DFT results

Within LAK on r²SCAN geometries, an O atom (bonded to 2 In and 2 Zn; 3.23 Å from the defect) at an O vacancy (charge 0; the missing O was bonded to 3 In and 1 Zn; nearest metals In at 1.7 Å, In at 2.1 Å, Zn at 2.3 Å, In at 2.4 Å and Zn at 3.3 Å) in amorphous indium gallium zinc oxide with an atomic ratio of In:Ga:Zn = 4:1:1 (remark: such values missed their lab check; a learned potential made the glass; it may ionize in a larger cell) is found to have a ¹⁷O quadrupole coupling C_Q (eQV_zz/h) of -2.06 MHz.